Calculated properties

When Na2BiNi2O6 [C2/m] is calculated with HSE06, the calculated least direct gap is 0.36 eV.